Simulation summary

sheet of NbOI2-type NbOClI, Cl side up and I side down, structural relaxation initialized in a polar state / LDA (remark: not checked against measurements; it has no polar well) / repeat distance along the metal-oxygen chains: 3.822 angstrom / cell length along the halogen-bridged axis: 7.053 angstrom / thickness from atomic positions (z_max − z_min): 4.18 angstrom / metal dimerization d_long − d_short across the halogen bridges: 1.042 angstrom / V(top vacuum) − V(bottom vacuum): -0.999 V